monoclinic AuSe₅Y₆ (010) surface (space group C2/m), 6.1 Å film | vdW-DF-C09 | electronic density of states near the Fermi level (within about 0.2 eV) 0.626 states/eV per atom
Y2Fe3Al (space group P63/mmc) | HSE | electronic density of states near the Fermi level (within about 0.4 eV) 0.607 states/eV per atom | spin polarization near the Fermi level -38.40 % | largest on-site spin moment 3.009 μB